## beta-MoSi$_2$, $\mathrm{Br_{Si}}$
HSE results
remark: this charge state isn't settled
d$_{min}$(Br–Mo), q = +1: 2.47 angstrom
Br displacement from the ideal lattice site, charge state +1: 0.22 angstrom
d$_{min}$(Br–Mo), q = -1: 2.45 angstrom
Br displacement from the ideal lattice site, charge state -1: 0.23 angstrom
d$_{min}$(Br–Mo), q = -3: 2.59 angstrom
Br displacement from the ideal lattice site, charge state -3: 0.14 angstrom